DFT results

TiZrNTe2, free-standing 2D crystal, strained -0.75% along both in-plane axes by DFT-PBEsol -> mean nearest-neighbor separation 2.461 angstrom, height difference Δz between the highest and lowest atoms 6.404 angstrom, minimum first-shell coordination distance d_min of Te 2.787 angstrom, largest Te–ligand distance in the first coordination shell 2.931 angstrom
PtPd2 [I4/mmm], +2% uniaxial strain along [100], other dimensions held by DFT-PBE -> mean nearest-neighbor separation 2.788 angstrom, minimum first-shell coordination distance d_min of Pt 2.788 angstrom, largest Pt–ligand distance in the first coordination shell 2.844 angstrom
GeTiO4 [F-43m, no. 216] by DFT-PBEsol (remark: doubtful) -> mean nearest-neighbor separation 1.748 angstrom
LaYTa2O8 [P2, no. 3], (010) in-plane biaxial strain of +2%, no out-of-plane cell relaxation by DFT-PBEsol -> mean nearest-neighbor separation 2.011 angstrom, minimum first-shell coordination distance d_min of Ta 1.883 angstrom, largest Ta–ligand distance in the first coordination shell 2.217 angstrom